First-principles data

When the vacancy–Al complex (Vac_{Zn}–Al_{Zn}) in Ga1 In1 O4 Zn1 (P2/m, no. 10) (Ga and Zn ordered in rows, charge 0, spin 1/2, about C1 symmetry, nucleus: O with 2 Ga at 1.87 to 2.17 Å and 2 Zn at 2.04 Å, 2.49 Å from the atom with the most spin) is calculated with HSE06 (remark: this charge is never the stable one), the ¹⁷O Fermi contact term is -15.8 MHz, the anisotropic ¹⁷O hyperfine coupling constant b (A∥ = a + 2b) is -17.3 MHz, the ¹⁷O quadrupole coupling constant is -3.22 MHz, the electric field gradient asymmetry parameter is 0.31, the ∫(ρ↑ − ρ↓) dV over the atom's Voronoi cell is 0.096 electrons and the site-projected net spin of s character (PAW sphere) is 0.003 electrons.
We ran r2SCAN+rVV10 on rutile-phase TiO₂ containing 1 Dy in place of Ti and 1 F in place of O per 8 formula units (most stable ordering identified (Cm), optimized at zero stress) (remark: not checked against measurements) and found that its avg. bond distance for Ti is 1.934 angstrom, its minimum first-shell bond length R_min of Ti is 1.822 angstrom, its effective co-ordination number of titanium is 5.4, its Δr_max(Ti) from the ideal site is 0.28 angstrom, its avg. bond distance for Dy is 2.203 angstrom and its minimum first-shell bond length R_min of Dy is 2.165 angstrom.